perovskite CaTiO3, (001) film at +3% biaxial strain, space group Pmn21 / r2SCAN+rVV10 (remark: not checked against measurements) / energy cost of straining the stress-free cell 85.4 meV per formula unit / ½(σ<sub>11</sub> + σ<sub>22</sub>) in the film plane (positive when tensile) 7.1 GPa
silanol-terminated SiO<sub>2</sub>(101) in the α-cristobalite structure, α<sub>OH</sub> = 4.9 OH/nm² (single silanols only), reaction O-SiH3* + H2O2 → O-SiH2(OOH)* + H2 (co-reactant's ligand exchange; following O-H* + SiH3(NiPr2) → O-SiH3* + HNiPr2; the grafted Si is bonded to one O of the surface), 1.63 nm² cell / rev-vdW-DF2//r2SCAN+rVV10 (remark: not checked against measurements) / E<sub>ads</sub> before reaction (negative = bound) -0.69 eV / net reaction energy including product desorption, from separated reactants to separated products -0.98 eV / ΔE<sub>rxn</sub> from the separated reactants to the separated products, at the most favourable site found -1.25 eV / E(adsorbed products) − E(separated reactants), before desorption -1.07 eV / E<sub>des</sub> (product) 0.09 eV
Ru(0001) with an adatom, reaction Ru(HCOO)3* → Ru(HCOO)3(g) at the added Ru atom (originally bonded to 3 Ru), 1.57 nm² cell / r2SCAN+rVV10 (remark: not checked against measurements; a state may be metastable; its electronic state is in doubt) / desorption energy (E<sub>des</sub>) of the etch product 4.19 eV
amorphous Ga-Zn mixed oxide with a molar Ga-to-Zn ratio of 5:1, O vacancy holding one H (charge 0; as H on metal; the missing O was bonded to 2 Ga and 1 Zn; nearest metals Ga at 1.8 Å, Zn at 2.0 Å, Ga at 2.2 Å, Ga at 2.6 Å and Ga at 2.8 Å) / DFT (r2SCAN) (remark: not checked against measurements; a learned potential made the glass; this form is never the stable one in HSE06) / root-mean-square width of the entire electron spin resonance spectrum arising from indium, gallium and hydrogen hyperfine interactions 80.2 mT / standard deviation of the full EPR spectrum due to In, Ga and H hyperfine splittings excluding the largest-contributing nucleus 6.2 mT / effective fraction of the ~170-atom cell over which the spin is delocalised (participation ratio) 0.045
bare Si(100), with buckled dimers (p(2×2)), C atom (bonded to H and C, and to Si of the surface; one of 2 alike) of intact adsorbed C2H2, coverage 0.85 per nm² / PBEsol ΔSCF on r2SCAN+rVV10 geometries (remark: less sure, as electrons probably drifted into a level that the hole pulls down) / C 1s binding energy (referenced to the vacuum level of the adsorbate-free surface, calibrated to one measured line) 288.85 eV
CN(ads) on Mo<sub>3</sub>Si(110) with Si termination / rev-vdW-DF2 (remark: this method missed its lab check) / formation energy taking CH<sub>4</sub>(g), NH<sub>3</sub>(g) and H<sub>2</sub>(g) as reference states 2.50 eV
SiHI<sub>3</sub>* dissociation to SiHI<sub>2</sub>* + I* on the CoSi(100) surface exposing both Co and Si / harmonic transition-state theory on RPBE//rev-vdW-DF2 (remark: an adsorbate has partly split; the barrier may be too low, as DFT didn't follow the whole path; it probably has a faster way to split) / log10(k<sub>1</sub>/s⁻¹), forward step, T = 200 °C 10.4 / log10(k<sub>1</sub>/s⁻¹), forward step, T = 300 °C 10.8 / log10(k<sub>1</sub>/s⁻¹), forward step, T = 400 °C 11.0
atomic P on the Al/Sc-terminated Al3Sc(111) surface, 1.1 P atoms/nm², most stable site / rev-vdW-DF2 / maximum displacement of the host atoms 0.52 Å / host-lattice strain energy 0.83 eV
the gas-phase dissociation RuF(CO) → Ru(CO) + F / r2SCAN-D4//ωB97X-D3(BJ) (remark: not checked against measurements) / 0 K bond dissociation energy 4.42 eV
a-InGaZnO<sub>4</sub> model prepared by cooling at 270 K/ps, O atom (neighbours Ga at 1.86 Å (which has 5 O), Zn at 1.94 Å (4 O), In at 2.13 Å (5 O); 2.62 Å from the defect) at an O vacancy (charge 0; the missing O was bonded to 2 Ga and 1 Zn; nearest metals Zn at 1.6 Å, Ga at 1.8 Å, Ga at 1.8 Å, Zn at 3.2 Å and In at 3.4 Å) / r2SCAN with a full core hole (remark: such values missed their lab check; a learned potential made the glass) / O K-edge XAS onset shift vs. the same atom in the defect-free structure -0.43 eV / E<sub>centroid</sub>(with defect) − E<sub>centroid</sub>(without defect) for the same atom's O K-edge absorption -0.21 eV
Mo(OH)Cl4 adsorbed on Mo(110) / rev-vdW-DF2 (remark: some starts fell apart, so it may be short-lived) / net QTAIM charge on the adsorbate -1.79 e / change in work function due to adsorption of one adsorbate per 1.12 nm² 0.48 eV / upper end of the adsorbate's harmonic vibrational spectrum 3541 cm-1
NH<sub>2</sub>/OH/NH-terminated amorphous Si<sub>2</sub>N<sub>2</sub>O (1.7, 3.4 and 3.4 groups/nm², respectively), reaction O-[C3H9Si]* + MoCl5 → O-MoCl4* + [C3H9Si]Cl at a full inhibitor layer of (dimethylamino)trimethylsilane (bound by SiMe3(NMe2) + H* → SiC3H9* + C2H7N; 2.5 per nm²), 1.18 nm² cell / rev-vdW-DF2//r2SCAN+rVV10 (remark: not checked against measurements; from a constrained structure, not a true saddle; its edge-sharing tetrahedra may be unusually reactive; one patch of a glass that a learned potential made; the slab has a lower form) / ΔE<sub>TS</sub> (vs. separated reactants) 1.47 eV / ΔE‡ (from the adsorbed state) 2.00 eV
amorphous Al<sub>2</sub>O<sub>3</sub> with 7.2 OH per 100 Å² of surface, dicarbonyl(methylcyclopentadienyl)(nitrosyl)molybdenum adsorbed on a full inhibitor layer of aniline (bound by aniline + OH* → C6H6N* + H2O; 4.5 per nm²), 1.11 nm² cell / ωB97M-V//r2SCAN+rVV10 (remark: not checked against measurements; one patch of a glass that a learned potential made; the slab has a lower form) / adsorption energy of the intact molecule, negative when bound -0.67 eV
reaction Ni(CH3CH(CH2)CH3)Cl* → NiCl* + CH3CH(CH2)CH3* on Al/Ni-terminated NiAl(110) / r2SCAN+rVV10//rev-vdW-DF2 (remark: this method puts whole depositions too far uphill) / surface reaction energy ΔE, each adsorbate in its own cell 0.54 eV
MoO<sub>2</sub>Cl<sub>2</sub> on hydroxylated monoclinic HfO<sub>2</sub>(-111) with 2.3 terminal and 2.3 bridging OH per nm², coverage 0.76 per nm², intact / ωB97M-V//r2SCAN+rVV10 (remark: not checked against measurements) / adsorption energy (negative if bound) -2.41 eV
amorphous In-Ga-Zn oxide (In:Ga:Zn = 1:1:2), O atom (bonded to 1 Ga and 2 Zn; 3.86 Å from the defect) at an O vacancy holding two H (charge +2; as one H on metal and a hydroxyl; the missing O was bonded to 2 In and 2 Zn; nearest metals Zn at 1.8 Å, In at 2.1 Å, In at 2.4 Å, Zn at 3.0 Å and Ga at 3.4 Å) / DFT (r2SCAN) (remark: such values missed their lab check; a learned potential made the glass) / ¹⁷O QCC (C_Q) 4.51 MHz / asymmetry η<sub>Q</sub> of the quadrupole coupling tensor 0.76
an isolated pair of neutral He and Sc atoms, lowest electronic state found, the interaction energy over the bare nuclei's repulsion / scalar-relativistic r2SCAN (remark: not checked against measurements) / screening function of the repulsive pair potential at 2 Å 0.00165 / screening function of the repulsive pair potential at 2.2 Å 0.00131 / screening function of the repulsive pair potential at 2.4 Å 0.00108 / screening function of the repulsive pair potential at 2.6 Å 0.000879 / screening function of the repulsive pair potential at 2.8 Å 0.000699 / screening function of the repulsive pair potential at 3 Å 0.000542
gaseous Ni(acac)2, name: bis(acetylacetonato)nickel / r2SCAN-D4//ωB97X-D3(BJ) (remark: a ground state's spin is unsure) / S–T gap E<sub>triplet</sub> − E<sub>singlet</sub> (without ZPVE) 0.21 eV
a single Ru adatom at a B step (with a triangular microfacet) of Ni(111) / RPBE (remark: the adatom is metastable, as it's lower once it enters or rearranges the surface) / shortest distance to an Ni atom at the bottom of the step 2.45 Å / atoms-in-molecules (Bader) charge at the step foot 0.00 e / magnitude of the Hirshfeld-partitioned spin moment at the step foot 2.13 Bohr magnetons
amorphous In-Ga mixed oxide with a molar In-to-Ga ratio of 3:1, In atom (bonded to 6 O; 3.64 Å from the defect) at an O vacancy holding two H (charge +2; as one H on metal and a hydroxyl; the missing O was bonded to 1 In and 2 Ga; nearest metals In at 1.8 Å, Ga at 1.8 Å, Ga at 2.7 Å, Ga at 2.9 Å and Ga at 3.5 Å) / DFT (r2SCAN) (remark: not checked against measurements; a learned potential made the glass; without the cell's charged background, about 0.2 eV higher per unit of positive charge; with the core hole its sign may differ) / In 1s binding energy shift in the initial-state approximation, relative to the In mean in the pristine film 0.23 eV / defect-induced initial-state shift in the In 1s binding energy of the same atom 0.47 eV
OH⁻-mediated Sn–O bond scission in the SnO<sub>2</sub> model cluster Sn(OH)<sub>3</sub>-OSn(OH)<sub>3</sub> in water, 3 further explicit waters, etchant at 1 mol/L, hydrolysis / ωB97M-V/SMD//B3LYP-D4 (remark: this method missed its lab check; the metal has fewer neighbors than in many solids, so may react far more easily than its film; the metal may hold too few waters; ωB97M-V's barriers on metals are below measured ones; forms with a further bridge, which can be much lower, were left out) / free energy of activation ΔG<sub>act</sub> (25 °C, max. rise from reactants or any prior minimum) 43.9 kJ mol⁻¹ / per-bond log10 TST rate (rate in s⁻¹) for 1 M etchant at T = 25 °C 5.1
Si-doped rocksalt Al<sub>0.75</sub>Sc<sub>0.25</sub>N with Si on 6.25% of cation sites and charge-compensating cation vacancies on 2.08%, stress-free, one quasi-random Al32Sc12Si3N48 cell / DFT (LDA) (remark: not checked against measurements) / a lattice parameter 4.128 Å
Ag5 cluster adsorbed on the bare TiN(111) surface with Ti termination, lowest form found, unreacted with the surface / DFT (PBEsol) (remark: the same calculation in r2SCAN+rVV10 missed its lab check; the slab's magnetism may be an artefact) / island binding energy per atom with respect to well-separated adatoms (> 0 if bound) 0.15 eV / energy per atom relative to the bulk metal -0.34 eV / cluster binding energy per atom with respect to atoms in vacuum (> 0 if bound) 3.42 eV / energy to split into supported clusters of 3 and 2 atoms 0.28 eV
pristine Cu(100), ordered monolayer of the carboxylic acid C19H38O2 (R-COOH → RCOO* + ½ H2, R = octadecyl), 3.94 molecules per nm², 1 per cell / BEEF-vdW on rev-vdW-DF2 geometries (remark: this kind of calculation missed its lab check; such changes were mostly too negative) / Φ<sub>coated</sub> − Φ<sub>uncoated</sub> -0.70 eV
vacuum-separated Hf<sub>0.5</sub>Zr<sub>0.5</sub>O<sub>2</sub> (010) slab containing 6 cation layers and constructed from the monoclinic structure (space group P21/c), Hf and Zr in alternate planes, with 2 H2O taken up on each face per 27 Å² cell / r2SCAN+rVV10 (remark: not checked against measurements) / cation interlayer relaxation Δd_1,2 vs. bulk (counted from the surface inward, top and bottom averaged) 0.2 % / cation interlayer relaxation Δd_2,3 vs. bulk (counted from the surface inward, top and bottom averaged) 0.1 % / cation interlayer relaxation Δd_3,4 vs. bulk (counted from the surface inward, top and bottom averaged) 0.0 %
cyclo[CCHCHCHCH] adsorbed on Si-terminated IrSi(011) (axes b < a < c) / RPBE//rev-vdW-DF2 (remark: the same calculation in rev-vdW-DF2 missed its lab check) / E<sub>f</sub> (vs. CH<sub>4</sub>(g), H<sub>2</sub>(g)) 7.01 eV
the aqueous cleavage of the Si-O bond of Si(OSiH3)(OH)F-OSiH3 (a cluster model of SiO2) by HF with H3O⁺, 3 further explicit waters, etchant at 1 mol/L, its parts already together, associative path / ωB97M-V/C-PCM//B3LYP-D4 (remark: this method missed its lab check) / free energy of activation ΔG<sub>act</sub> (25 °C, max. rise from reactants or any prior minimum) 69.6 kJ mol⁻¹ / log10 of the pseudo-first-order Eyring rate constant per bond in s⁻¹ at 25 °C and 1 mol/L preassociated etchant 0.6
gas-phase dissociative electron attachment e⁻ + ReO3(OMe) → ReO2(OMe)⁻ + O / B2GP-PLYP-D3(BJ)//ωB97X-D3(BJ) (remark: not checked against measurements) / thermochemical threshold at 0 K 4.59 eV
Langmuir–Hinshelwood step H<sub>2</sub>* + Cl* → HCl* + H* on the (111) surface of Rh precovered with 7.0 Cl per nm², 1.01 nm² cell / harmonic transition-state theory on rev-vdW-DF2 (remark: this method missed its lab check on clean surfaces' barriers) / log10 of the forward rate constant in site⁻¹ s⁻¹ at 200 °C and unit coverages 2.6 / log10 of the forward rate constant in site⁻¹ s⁻¹ at 300 °C and unit coverages 4.0 / log10 of the forward rate constant in site⁻¹ s⁻¹ at 400 °C and unit coverages 4.9 / common logarithm of the rate constant of the back reaction in s⁻¹ per site, at 300 °C and unit coverages 4.7
gaseous ZrCpH, name: (cyclopentadienyl)hydridozirconium / ωB97M-V without VV10//ωB97X-D3(BJ) / μ 2.71 D
Pt (space group Fm-3m), free-standing 0.45 nm thick (111) film, 2 atomic layers, 300 K, current along [1-21] / r2SCAN on rescaled PBEsol geometries (remark: not checked against measurements) / ballistic conductance normalised to width 11.5 G₀/nm / Sharvin conductance per unit area 1.96 ×10¹⁵ S/m² / ballistic G/A as a fraction of the bulk value 0.950 / σ/σ<sub>bulk</sub> (same constant τ) 0.938
NiAs<sub>2</sub> (space group #61), r2SCAN structure, axes a < b < c / DFT (r2SCAN) / product of bulk resistivity and electron mean free path for current along a, with constant mean free path 65.0 ×10⁻¹⁶ Ω m² / ρ₀λ product along b (constant mean free path approximation) 59.2 ×10⁻¹⁶ Ω m² / ρ₀λ product along c (constant mean free path approximation) 45.3 ×10⁻¹⁶ Ω m² / ρλ product (constant mean free path, from the direction-averaged conductivity) 55.2 ×10⁻¹⁶ Ω m²